Formula, Symmetry, Case, Theory, Remark, Result
YZn5, P6/mmm, -, TM, -, density of states N(E) averaged over approximately EF ± 0.2 eV 0.310 states/eV per atom
AuCu I, -, uniaxial [110] strain of -1%, DFT (r2SCAN), without LO-TO splitting, top zone-centre optical mode 194 cm-1
ordered Cd0.2Hg0.8Se0.4Te0.6, I-4m2, -, DFT (r2SCAN), -, formation energy per atom -0.28 eV per atom
ordered PbSe0.8Te0.2, R-3m, under 8 GPa pressure, GFN1-xTB (tight binding), -, volume 24.9 Å3/atom
AgCuZr6, Pm-3, -, DFT (r2SCAN), -, density of states N(E) averaged over approximately EF ± 0.2 eV 1.222 states/eV per atom
SnTe5Zn4, Imm2, -, hybrid DFT (HSE06), -, volume 31.8 Å3/atom
ordered In0.2Ga0.8P0.6As0.4, R3m, uniaxial [11-20] strain of +0.5%, DFT-PBEsol, -, volume 22.2 Å3/atom
CuNa2PS4, I-42m, -, evGW0@r2SCAN, -, calculated min. direct gap 2.970 eV
ordered PbZnSe1.5Te0.5, C2, -, vdW-DF, -, average electron effective mass 0.51 m_0
BaFNiP, P4/nmm, -, PET-MAD-S 1.6 (machine-learned potential), -, volume 18.8 Å3/atom
ordered ZnGe0.5Si0.5N2, I-42m, uniaxial [001] strain of -1%, DFT (r2SCAN), -, strain energy 0.719 meV/atom; axial stress under uniaxial loading (tensile positive) -2.062 GPa
NbCoPdSi2, I-4m2, -, PET-OMat-S (machine-learned potential), -, single-crystal elastic constant C44 60.96 GPa; Poisson's ratio (Hill) 0.323; vL (polycrystal) 6.165 km/s; polycrystalline transverse sound velocity 3.151 km/s; Debye temperature ΘD from the average sound velocity 434.9 K
Na3TaS4, I-42m, -, hybrid DFT (HSE06), -, calculated energy band gap 3.77 eV
Cu2InTa, Fm-3m, -, DFT-PBEsol, -, bulk modulus K 162 GPa
AsAu3S4, Pmn2_1, -, r2SCANh+SOC, doubtful, calculated energy band gap 0.48 eV
Mo2Ru, I4/mmm, -, revTPSS, -, volume 15.0 Å3/atom